First-principles data

decomposition of adsorbed CH₃CH to adsorbed CH₃C and adsorbed H on the nitrogen-terminated (10-11) face of ε-TaN / harmonic transition-state theory on RPBE//rev-vdW-DF2 / log10(k_1/s⁻¹), forward step, T = 200 °C 9.9 / log10(k_1/s⁻¹), forward step, T = 300 °C 10.5 / log10(k_1/s⁻¹), forward step, T = 400 °C 10.9 / common logarithm of the rate constant of the back reaction in s⁻¹ per site, at 300 °C and unit coverages 3.1
Al_3 on bare Si(100)-p(2×2) with tilted (buckled) dimers, unreacted with the surface / rev-vdW-DF2 (remark: the same calculation in r2SCAN+rVV10 missed its lab check) / energy of the heaped or upright form less the flat-lying form 1.87 eV
hydrogenated amorphous silicon carbonitride (SiCN:H) with 39% H (modelled as Si36N22C28H54), one triplet O2 molecule, at one cell's lowest site, centred 2.79 Å from the nearest atom of the undisturbed glass, closest contact O to H 2.67 Å / rev-vdW-DF2 on r²SCAN+rVV10 geometries (remark: not checked against measurements; the glass is a bond-switching model; the search can miss sites where the gas takes an electron or reacts) / insertion energy (from the gas phase, negative when bound) -0.25 eV
the reaction Rh(C2H4)2(acac)* → Rh(C2H4)2* + acac* on Rh(211) precovered with 11.2 B per nm², 1.78 nm² cell, acac: acetylacetonate / optB88-vdW//rev-vdW-DF2 (remark: the same calculation in rev-vdW-DF2 missed its lab check on clean surfaces' barriers; DFT didn't follow the whole path; it binds differently on the clean surface) / transition-state energy relative to that on the clean surface, both referenced to the gas phase 0.22 eV